| compound | space group | system | theory | remark | result |
|---|---|---|---|---|---|
| model SiOCH: methylated a-SiO2, 2.8 Si-CH3 nm⁻², 1.4 OH nm⁻² | - | reaction OH* + EtOH → OEt* + H2O (EtOH = ethanol), 1.45 nm² cell, gas at 10 Pa | transition-state theory on optB88-vdW//r2SCAN+rVV10 | r2SCAN+rVV10 missed its lab check on sticking probabilities; one patch of a glass that a learned potential made; the slab may have a lower form; with estimated vibrations | activation energy for reaction out of the adsorbed state from the Arrhenius equation at 250 °C 1.19 eV; log10 of the forward rate constant from the adsorbed state (s⁻¹) at 250 °C 0.2; log10 of the backward rate constant (s⁻¹) at 250 °C 3.6; log10 γ (γ = reaction probability per collision) at 250 °C -9.1 |
| gas-phase reaction Sc(N(CH3)2)3 → ScH(N(CH3)2)2 + CH3NCH2 | - | - | CCSD(T)//PBE0-D3(BJ) | the same calculation in ωB97M-V missed its lab check on main-group barriers; the saddle lies below the separated products | enthalpy barrier at 298 K for one step 109.5 kJ/mol |
| pair of neutral Y and Cs atoms in vacuum | - | lowest electronic state found, head-on collision, by centre-of-mass energy | scalar-relativistic ωB97M-V | not checked against measurements | minimum internuclear distance at a collision energy of 1000 eV 0.707 Å; minimum internuclear distance at a collision energy of 3000 eV 0.502 Å |
| the gas-phase dissociation RhH(chd)⁺ (rearranged) → Rh(chd) + H⁺ | - | chd: 1,3-cyclohexadiene | ωB97M-V//ωB97X-D3(BJ) | not checked against measurements | energy of dissociation at 0 K 10.00 eV |
| hydroxylated (111) surface of bixbyite In2O3 with a bridging OH density of 3.4 nm⁻² | - | band of the O-H stretch of OH bonded to two In (one mode per cell) at the reacting site before the step O-H* + MoO2Cl2 → O-MoO2Cl* + HCl, 1.8 nm² cell | rev-vdW-DF2 | - | mean bond length ⟨r⟩ of the stretching bonds 0.973 Å |
| bare Ge(001)-(2×1) surface, biaxial strain −3.0% | - | neutral C atom on Ge's site, 1.20 nm² cell | HSE06-D3(BJ)//r2SCAN+rVV10 | r2SCAN+rVV10 missed its lab check | layer-9-to-top-layer segregation energy, negative values favour segregation -0.17 eV; segregation energy to the 3rd atomic layer from the 9th, between the dimer rows (negative = energetically favored) 0.24 eV; segregation energy from layer 9 to layer 3 (beneath a dimer row), negative if favorable -0.58 eV; energy of the atom in the fourth layer between the dimer rows relative to the ninth layer 0.29 eV; segregation energy from layer 9 to layer 4 (beneath a dimer row), negative if favorable -0.52 eV; energy of the atom in the sixth layer relative to the ninth layer -0.06 eV |
| cleavage of fluorine from surface-bound SiFI2, with SiI2 and F both staying adsorbed, on CoSi2(111) terminated by silicon | - | - | optB88-vdW//rev-vdW-DF2 | not checked against measurements | surface reaction energy ΔE, each adsorbate in its own cell 0.18 eV |
| wurtzite Al0.83Sc0.17N with Lu on 4.17% of the cation sites | - | stress-free, one quasi-random Al38Sc8Lu2N48 cell | r2SCAN meta-GGA | the same calculation in r2SCAN+rVV10 missed its lab check | kt^2 11.8 % |
| clean Si(111)-2×2 with adatoms | - | reaction NH3(g) → NH2* + H* (dissociative adsorption; NH2 goes to the Si adatom and H to the Si rest atom) at an adatom and the nearest rest atom (bare Si and bare Si), 1.54 nm² cell | r2SCAN+rVV10 | the surface has already gained unpaired spins | zero-point vibrational energy (ZPVE) correction to the barrier from the adsorbed state -0.19 eV; ΔZPE of adsorption prior to reaction 0.14 eV |
| isolated slab with 6 metal-atom layers built from bulk P42/nmc HfO2 in the (110) orientation | - | indexed on a 3.6 × 3.6 × 5.2 Å cell, with 2 NH3 taken up on each face per 26 Å² cell | r2SCAN+rVV10 | not checked against measurements; the film left that phase as it relaxed, and what it became depends on the search; the phase may yet survive in DFT | surface excess energy per unit area relative to the parent crystal and gaseous NH3 at 0 K, averaged over both sides 0.377 J/m^2; formation energy relative to monoclinic P21/c bulk and gas-phase NH3 at 0 K 229.8 meV per cation |
| the reaction Pt(PF3)4* → Pt(PF3)3* + PF3* on Si-terminated PtSi(011) (axes b < a < c) | - | - | r2SCAN+rVV10//rev-vdW-DF2 | this method puts whole depositions too far uphill | surface reaction energy ΔE, each adsorbate in its own cell -1.00 eV |
| a free-standing (001) film of 6 cation layers cut from polar orthorhombic (Pca21) HfO2 | - | polar axis c, 1×2 cell, with 2 × (OH⁻ added on the positive face and H⁺ added on the negative face), doped with 1 Al for Hf and 1 interstitial H per 52 Å² cell, dopants in the outermost cation layer at the polarization's positive face | r2SCAN on r2SCAN+rVV10 geometries | not checked against measurements; sensitive to the arrangement of H | doping-induced change in the vacuum level difference (positive polar surface minus negative polar surface) -0.30 eV |
| I/RuAl(110) with 1.0 I atoms nm⁻² adsorbed on the originally clean surface | - | 1.00 nm² cell | RPBE//r2SCAN+rVV10 | its electronic state is in doubt; r2SCAN+rVV10 missed its lab check on level shifts; r2SCAN+rVV10's magnetism here may be an artefact | work function 4.55 eV; change in surface work function compared with the surface before modification -0.03 eV |
| Ga2Se3 (monolayer, structure type α-In2Se3) | - | at +2% biaxial strain, in a form with sixfold metals and the middle anion moved along a lattice vector, on the polar form's lattice | DFT-LDA | not checked against measurements | energy relative to the polar form 64.95 meV per 5-atom cell |
| pair of neutral N and W atoms in vacuum | - | lowest electronic state found, relative to the separate atoms | scalar-relativistic ωB97M-V | not checked against measurements; lacks spin-orbit coupling, which matters here | interaction energy ΔE_int at 1.4 Å -3.044 eV; interaction energy ΔE_int at 1.5 Å -5.077 eV |
| hydroxylated α-Al2O3(0001) with a bridging OH density of 15.3 nm⁻² | - | band of the O-H stretch of OH bonded to two Al (the lower in wavenumber of 2 such; 2 modes per cell) at the reacting site before the step O-H* + Hf(OMe)4 → O-Hf(OMe)3* + MeOH, 1.4 nm² cell | r2SCAN+rVV10 | such values missed their lab check in r2SCAN+rVV10 | intensity-weighted ⟨ν̃_harm⟩ 3806 cm⁻¹; fundamental frequency in the Morse oscillator model 3619 cm⁻¹; harmonic frequency ω of the deuterated analog (D for H) 2769 cm⁻¹ |
| a free-standing (110) film of 8 cation layers cut from tetragonal (P42/nmc) ZrO2 | - | indexed on a 3.6 × 3.6 × 5.2 Å cell, with 2 H2O taken up on each face per 26 Å² cell | r2SCAN+rVV10 | the same calculation in HSE06 missed its lab check; sensitive to the arrangement of H; the k-mesh can miss a band edge | ionization energy (IE) from the bulk VBM to the mean vacuum level of the two faces 6.08 eV |
| beta-Si3N4 | P63/m | interstitial Ta, charge +3, spin 1, about S6 symmetry, nucleus: Ta with 6 N at 2.34 Å, part of the defect and with the most spin | PBEsol on HSE06 geometries | transition-metal guests' couplings missed their lab check; the orbital term is left out, and may be large; the isotropic part lacks core polarization | dipolar hyperfine coupling constant of ¹⁸¹Ta (T in A∥ = a_iso + 2T) -0.33 MHz |
| surface reaction CH3OH(ads) → CH3O(ads) + H(ads) on C49-TiSi2(021) with Si termination (lattice parameters a < c < b) | - | - | RPBE//rev-vdW-DF2 | not checked against measurements | surface reaction energy ΔE, each adsorbate in its own cell -1.12 eV |
| amorphous Hf2Si2O5N2 | - | reaction Hf-N + H2O → Hf-OH + H-N of one molecule with one Hf-N bond, at one 2.17 Å bond picked as typical, with the attacked Hf bonded to 3 N and 5 O, and the leaving N to 1 Si and 3 Hf at angles of 90°, 109° and 125° to the bond | PBE0-D3(BJ) on r2SCAN+rVV10 geometries | a learned potential made the glass; the attacked bond doesn't fully break | calculated Eg(Γ) of the product cell 4.97 eV |
| anatase TiO2 with 4 F for O and 1 Ti vacancy in 8 formula units | - | lowest arrangement found, stress-free, space group P2, the ideal anatase cell's axes a ≤ b | PBEsol on r2SCAN+rVV10 geometries | not checked against measurements | mean Z*aa(F) -1.72 e; average Born effective charge of F along the b axis -1.72 e; mean cc component of the Born effective charge tensor of F -1.33 e |
| the gas-phase ion-pair formation e⁻ + LaF3 → LaF2⁺ + F⁻ + e⁻ | - | - | PBE0-D3(BJ)//ωB97X-D3(BJ) | not checked against measurements | thermochemical threshold at 0 K 8.98 eV |
| amorphous InGaZnO4 | - | O atom (bonded to 3 In and 1 Ga; 3.34 Å from the defect) at an O vacancy (charge +2; the missing O was bonded to 1 In, 2 Ga and 1 Zn; nearest metals Ga at 2.3 Å, In at 2.4 Å, Ga at 2.5 Å, Ga at 2.8 Å and Zn at 2.9 Å) | LAK on r2SCAN geometries | such values missed their lab check; a learned potential made the glass | oxygen-17 quadrupolar coupling C_Q 2.22 MHz |
| gaseous InMe2(tBu)⁻ | - | doublet, anion of: (tert-butyl)dimethylindium | ωB97X-D3(BJ) | - | In Hirshfeld charge 0.13 e; net Hirshfeld charge of each methyl (CH3) ligand -0.35 e; Hirshfeld (stockholder) charge of the tertiary butyl group -0.42 e; Hirshfeld spin population on the In atom 0.71; Hirshfeld spin on each CH₃ ligand 0.08; Hirshfeld spin population on the tert-butyl ligand 0.12 |
| wurtzite GaN co-doped with Sr (8.33% of cation sites) and Ti (8.33% of cation sites) | - | stress-free, one quasi-random Ga40Sr4Ti4N48 cell, single domain | DFT (PBEsol) | not checked against measurements | stiffness matrix element C11 276 GPa; stiffness matrix element C12 124 GPa; stiffness matrix element C13 100 GPa; stiffness matrix element C33 291 GPa; stiffness matrix element C44 73 GPa |
| hydroxylated wurtzite ZnO(0001), with 5.6 bridging OH per nm² | - | reaction O-H* + SiMe3(NMe2) → O-SiMe3* + HNMe2 (SiMe3(NMe2) = (dimethylamino)trimethylsilane), 1.08 nm² cell | rev-vdW-DF2//r2SCAN+rVV10 | r2SCAN+rVV10 missed its lab check on barriers; a lower path may exist; the polar slab has an unscreened field | saddle-point energy relative to the isolated reactants 0.18 eV |
| pair of neutral Cd and I atoms in vacuum | - | lowest electronic state found, head-on collision, by centre-of-mass energy | scalar-relativistic LDA | not checked against measurements | minimum internuclear distance at a collision energy of 1 eV 2.077 Å; minimum internuclear distance at a collision energy of 3 eV 1.965 Å; minimum internuclear distance at a collision energy of 10 eV 1.760 Å; minimum internuclear distance at a collision energy of 30 eV 1.518 Å; minimum internuclear distance at a collision energy of 100 eV 1.236 Å; minimum internuclear distance at a collision energy of 300 eV 0.991 Å |
| dihafnium silicide | I4/mcm, No. 140 | off-center O_Si | RPBE + defect scattering theory | not checked against measurements | Δρ0,avg/c in the dilute limit 48.5 μΩ cm per at.% |
| a-In-Zn-O (cation ratio In:Zn = 1:2) | - | O atom (bonded to 2 In and 2 Zn; 3.15 Å from the defect) at an O vacancy (charge 0; the missing O was bonded to 1 In and 3 Zn; nearest metals In at 1.3 Å, Zn at 1.7 Å, Zn at 2.4 Å, Zn at 2.6 Å and Zn at 3.5 Å) | LAK on r2SCAN geometries | such values missed their lab check; a learned potential made the glass | oxygen-17 quadrupolar coupling C_Q 1.64 MHz |
| ferroelectric lithium niobate | R3c, No. 161 | Al dopant on a Nb site | r2SCAN meta-GGA | - | number of unpaired spins in charge state +4 0.0; number of unpaired spins in charge state +3 1; number of unpaired spins in charge state +2 0.0; number of unpaired spins in charge state +1 1; number of unpaired spins in charge state 0 0.0; number of unpaired spins in charge state -2 0.0 |
| AlCl2F adsorbed on Al/Co-terminated CoAl(110) | - | - | r2SCAN+rVV10//rev-vdW-DF2 | the same calculation in rev-vdW-DF2 missed its lab check; some starts fell apart, so it may be short-lived; the slab's lower magnetic state isn't used | binding energy to the surface (negative if bound) -2.28 eV; formation energy taking Al(s), HCl(g), HF(g) and H2(g) as the reference states -5.64 eV |
| amorphous 1:2:1 indium-gallium-zinc oxide | - | Ga atom (bonded to 4 O at 1.82 to 1.88 Å), defect-free, quenched sample 2 | LAK on r2SCAN geometries | such values missed their lab check; a learned potential made the glass | C_Q (e²qQ/h) of ⁷¹Ga 10.8 MHz |